Calculated properties

Ni₇Al (Fm-3m)
functional: SevenNet-0 (machine-learned potential)
longitudinal speed of sound in a polycrystal: 5.965 km/s
transverse speed of sound in a polycrystal: 3.076 km/s
elastic Debye temperature: 463.6 K

KBe₄As₃ (P4/mmm)
functional: PET-OMAD-S (machine-learned potential)
lowest optical phonon at the zone centre (negative if imaginary): 82.07 cm⁻¹

Ba₂SrCaP₂O (Cmcm)
functional: SevenNet-0 (machine-learned potential)
shear modulus (Hill average): 22.30 GPa
Young's modulus (Hill average): 57.94 GPa
highest zone-centre vibration of the computed cell: 382.9 cm⁻¹
energy relative to the Immm order: -9.684 meV/atom
Poisson's ratio (Hill average): 0.299
longitudinal speed of sound in a polycrystal: 4.320 km/s

Bi₂Sb₂Se₃Te₃ (Pm)
functional: SG4
volume: 28 Å³ per atom